Calculated properties

Calculations on the 11 non-hydroxyl O atoms (those within 4 Å of the defect) at interstitial H (charge +1; as a hydroxyl; nearest metals Zn at 2.4 Å, Ga at 2.6 Å, Ga at 2.6 Å, In at 3.1 Å and Zn at 3.2 Å) in reduced-density amorphous InGaZnO4 (ρ = 5.53 g cm⁻³) with r²SCAN (remark: not checked against measurements; a learned potential made the glass; without the cell's charged background, about 0.2 eV higher per unit of positive charge) yield a mean initial-state O 1s binding-energy shift (relative to the same atoms without the defect) of 0.12 eV.